Task: estimate the WC result for an Al-for-Mg substitution (Al_Mg) (site 2 of 3) in Ba2Mg3Si4 (space group C2/m) (16.7% Al).
Answer: electronic DOS in a window of about ±0.4 eV centered on the Fermi energy 0.314 states/eV per atom